We ran HSE06 hybrid DFT on the complex formed by Bi on a lattice site and Sb on a lattice site (BiSi–SbSi) in diamond cubic Si [Fd-3m] (total magnetic moment 1 μB for q = +1 and 0 μB for q = 0) (remark: it has rearranged away from the named sites; the pair isn't bound at some charges; one vibration describes it poorly; from an extrapolated curve; such values missed their lab check) and found that its HR factor, q = 0, starting at the q = +1 geometry is 31. We ran DD-r2SCAN on interstitial O in hexagonal La2O3 [P-3m1] (net spin 0 μB at charge +2 and 1 μB at charge +1, in a metastable form at charge +1) (remark: one charge is never the lowest (negative U); one vibration describes it poorly; from an extrapolated curve; such values missed their lab check) and found that its HR factor, q = +2, starting at the q = +1 geometry is 40 and its HR factor, q = +1, starting at the q = +2 geometry is 200. We ran HISS on the complex formed by P substituting for C and an interstitial H atom (P_C–H_i) in 4H-SiC (at the h site of C, total magnetic moment 0 μ_B for q = +2 and 1 μ_B for q = +1, metastable configuration for q = +2) (remark: one charge is never the lowest (negative U); the pair isn't bound at some charges; one vibration describes it poorly; from an extrapolated curve; such values missed their lab check) and found that its HR factor, q = +1, starting at the q = +2 geometry is 40. We ran HISS on the complex formed by F substituting for O and S substituting for O (FO–SO) in alpha-quartz SiO2 (net spin moment: 1 μB for charge 0, 0 μB for charge -1, metastable defect configuration for charge 0) (remark: it has rearranged away from the named sites; one charge is never the lowest (negative U); one vibration describes it poorly; such values missed their lab check) and found that its HR factor, q = 0, starting at the q = -1 geometry is 83, its ħω_eff, charge state q = 0, along the 0/-1 configuration coordinate is 20 meV, its HR factor, q = -1, starting at the q = 0 geometry is 110, its ħω_eff, charge state q = -1, along the 0/-1 configuration coordinate is 31 meV and its photoluminescence linewidth at 0 K for recombination of a valence-band hole with the defect in charge state -1 is 0.50 eV. We ran DD-r2SCAN on N substituting for O (NO) in ferroelectric orthorhombic HfO2 (O site surrounded by 3 Hf atoms averaging 2.10 Å away, m_tot(q = +1) = 0 μB, m_tot(q = 0) = 1 μB) (remark: a lower electronic state was found; one vibration describes it poorly; such values missed their lab check) and found that its HR factor, q = +1, starting at the q = 0 geometry is 36, its ħω_eff, charge state q = +1, along the +1/0 configuration coordinate is 56 meV, its HR factor, q = 0, starting at the q = +1 geometry is 120 and its ħω_eff, charge state q = 0, along the +1/0 configuration coordinate is 37 meV.